First-principles data

Task: estimate the DFT-HSE06 result for an As dangling bond (backed by one Al, one Ga and one In) near the interface of Al2O3 on As-terminated In0.5Ga0.5As(001) (0.8 Å into the In0.5Ga0.5As from interface 2, the lower As-terminated (001) face of In0.5Ga0.5As against Al2O3) (remark: one site in one model; a metastable level; the carrier is trapped on other atoms nearby; this method failed its lab check on Si and SiC).
Answer: thermodynamic charge-state transition energy (0/-1) from the valence band top of In$_{0.5}$Ga$_{0.5}$As 0.28 eV, energy from the 0/-1 defect transition level up to the In$_{0.5}$Ga$_{0.5}$As CBM 0.24 eV, 0/-1 trap level above the valence band edge of amorphous Al$_{2}$O$_{3}$ 3.86 eV and CTL (0/-1) depth below the a-Al$_{2}$O$_{3}$ CBM 1.58 eV

Task: estimate the LAK on r²SCAN geometries result for an O atom (bonded to 3 In and 1 Zn; 3.67 Å from the defect) at an O vacancy (charge +2; the missing O was bonded to 4 In and 1 Zn; nearest metals Zn at 2.2 Å, In at 2.5 Å, In at 2.6 Å, In at 2.7 Å and In at 2.8 Å) in amorphous In-Zn oxide (In:Zn = 5:1) (remark: such values missed their lab check; a learned potential made the glass).
Answer: oxygen-17 quadrupolar coupling C_Q -2.91 MHz

Task: estimate the r²SCAN ΔSCF result for a F–Si defect pair (FO–SiHf) in m-HfO$_{2}$ (charge -1, on the O site with 4 Hf at 2.14 to 2.25 Å, atom: F with 3 Hf at 2.17 to 2.27 Å, 3 O at 2.41 to 2.56 Å and 1 Si at 2.69 Å, part of the defect) (remark: such values missed their lab check, which had only other elements).
Answer: F 1s XPS chemical shift vs. F on the O site (q = +1) -0.94 eV, initial-state component of the F 1s XPS chemical shift, referenced to fluorine substituting for oxygen in the +1 charge state -0.71 eV and final-state contribution to the F 1s core-level shift relative to F on the O site in charge state +1 -0.23 eV

Task: estimate the optB86b-vdW on r²SCAN geometries result for Ge diffusion by exchange with a vacancy in TiSi$_{2}$ [Fddd] (Si-site species + V_Si pair, cell setting a < b < c, chemical-potential range cut off by elemental precipitation or spontaneous vacancies, stability against other compounds not imposed) (remark: the same calculation in r2SCAN missed its lab check; diffusion in real samples may be far faster).
Answer: Ti-rich activation energy for diffusion via equilibrium vacancies 2.10 eV and Si-rich activation energy for diffusion via equilibrium vacancies 2.93 eV

Task: estimate the r²SCAN+rVV10 result for polar Pca2₁ HfO$_{2}$ containing Gd on 6.25% of cation sites together with compensating O-site vacancies on 1.56% of O sites ((111) growth plane, +2% biaxial strain, disorder represented by a single quasi-random Hf$_{30}$Gd$_{2}$O$_{63}$ supercell).
Answer: Z*(Gd), mean 4.01 e, Z*(Hf), mean 5.17 e and Z*(O), mean -2.59 e

Task: estimate the LAK on r²SCAN geometries result for a Zn atom (bonded to 4 O at 1.87 to 1.97 Å) in amorphous gallium zinc oxide with an atomic Ga:Zn ratio of 1:1 (no defects, quench #1) (remark: such values missed their lab check; a learned potential made the glass).
Answer: ⁶⁷Zn NMR quadrupolar coupling parameter C_Q -19.0 MHz

Q: What does ωB97X-D3(BJ) give for the transition state of the gas-phase silylation Rh(CH2CHCH2)(CO)2 + SiH4 → Rh(SiH3)(CO)2 + CH3CHCH2 (singlet path, step 2 of 2)?
A: The distance between the H and C atoms that become bonded in the reaction is 1.61 Å and the hydrogen-carbon bond order from Mayer analysis for the bond that the reaction forms is 0.35.

Task: estimate the DFT-HSE06 result for Pd on Al's site in α-Al2O3 [R-3c] (in its lowest form at each charge) (remark: the supercell may bias an open shell's anisotropy; not checked against measurements).
Answer: slope of the defect formation energy versus biaxial strain in the (001) plane (tensile positive) for charge state 0 -187 meV/%, minimum ∂E$_{form}$/∂ε over orientations, uniaxial tension along [100] with lateral relaxation, charge state 0 -95 meV/% and rate of change of the formation energy with uniaxial-stress tensile strain along [100], q = 0, highest value over orientations -39 meV/%

Task: estimate the rev-vdW-DF2 result for the reaction Mo((CH3)3CN)2(N(CH3)2)2* + O* → Mo(CH3C(CH2)(CH3)N)((CH3)3CN)(N(CH3)2)2* + OH* on Mo(110).
Answer: TS C···H distance (bond cleavage) 1.46 Å, length of the forming H-O bond in the transition state 1.22 Å, transition-state imaginary-mode wavenumber with immobile slab atoms, sign dropped 1306 cm-1, net Bader charge of the adsorbate at the transition state -2.37 e and ZPE difference between transition state and initial state -0.17 eV

Task: estimate the r²SCAN+rVV10 result for a dangling bond on an O atom bonded to two Al, near the interface between amorphous Al$_{2}$O$_{3}$ and 1L MoS$_{2}$ (1.2 Å into the amorphous Al2O3 from interface 1, Fermi level at the VBM of monolayer MoS2, against H2 molecules) (remark: one site in one model; not checked against measurements).
Answer: formation energy in charge state 0, referenced to the H-passivated site 2.94 eV and formation energy in charge state -1, referenced to the H-passivated site 3.08 eV

Task: estimate the optB88-vdW//rev-vdW-DF2 result for CH2OH adsorbed on Ru(0001) precovered with 1.3 (EtCp) per nm² (1.59 nm² cell) (remark: the same calculation in rev-vdW-DF2 missed its lab check on clean surfaces).
Answer: formation energy relative to CH$_{4}$(g), H$_{2}$O(g) and H$_{2}$(g) 0.90 eV

Task: estimate the scalar-relativistic r²SCAN result for an isolated Mg⁰–Hf⁰ atom pair (most stable electronic state found within the spin-unrestricted approach) (remark: spin-contaminated, so the true ground state's may differ).
Answer: net number of unpaired spins at a separation of 1.3 Å 4, net number of unpaired spins at a separation of 2.4 Å 2, net number of unpaired spins at a separation of 2.6 Å 2 and net number of unpaired spins at a separation of 2.8 Å 2

Q: What does LAK on r²SCAN geometries give for crystalline InGaZnO$_{4}$ (R3m) at a substitutional Sb doping level of 3.1×10²¹/cm³ (Ga-site fraction 25%) (periodically doped crystal, Ga and Zn segregated by layer, neutral dopants, cell held at the pristine r2SCAN size and shape, no spin-orbit interaction) (remark: not checked against measurements)?
A: The computed center of gravity of the in-gap impurity band relative to the valence-band maximum is 1.65 eV, the computed offset from the valence band maximum to the bottom of the in-gap dopant band is 0.68 eV, the computed in-gap impurity band top (VBM = 0) is 1.93 eV, the in-gap impurity band (IB) occupancy is 100 %, the Sb character of the in-gap impurity band is 32 % and the contribution from the neighbours of Sb to the impurity band in the band gap is 52 %.

Task: estimate the DFT-r2SCAN result for a Zn atom (bonded to 4 O; 3.74 Å from the defect) at an O vacancy holding one H (charge -1; as H on metal; the missing O was bonded to 2 Ga and 2 Zn; nearest metals Ga at 1.8 Å, Ga at 2.2 Å, Zn at 2.4 Å, Zn at 2.6 Å and Zn at 2.9 Å) in amorphous In-Ga-Zn oxide (In:Ga:Zn = 1:3:6) (remark: not checked against measurements; a learned potential made the glass; metals trap two of the electrons, and in HSE06 such forms are almost never as stable as charge +1; without the cell's charged background, about 0.2 eV higher per unit of positive charge; with the core hole its sign may differ).
Answer: initial-state ΔBE(Zn 1s) vs. the Zn mean in the defect-free film 0.08 eV and initial-state chemical shift of the Zn 1s XPS binding energy from the same atom's defect-free value -0.21 eV

Q: What does r²SCAN+rVV10 give for one Bi atom on free-standing monolayer 1H-MoS2 with O in place of one S of the upper face (at the transition state for passing through)?
A: The d$_{min}$(Bi–Mo) is 2.58 Å and the E$_{def}$ of the sheet is 8.42 eV.

Task: estimate the DFT-HSE06 result for oxygen vacancy with incorporated hydrogen near the interface between amorphous HfO$_{2}$ and the amorphous InGaZnO$_{4}$ beneath it (within non-crystalline HfO$_{2}$, 1.9 Å from interface no. 1) (remark: one site in one model; the passivant doesn't stay bonded at the defect).
Answer: spin-only total magnetic moment of the supercell, charge state +3 0.00 μB, shortest bond distance from the H atom, to a neighbouring O, charge state +3 1.002 Å and net atomic charge on the H atom from IAO population analysis, charge state +3 0.35 e